- Ba3Zn4Ga2 (space group C2/m, No. 12), substitutional Ge on the Ga site (Ge_Ga), 25% Ge-doped: DFT (r2SCAN) near-Fermi-level density of states (DOS, window half-width ≈ 0.4 eV) 0.737 states/eV per atom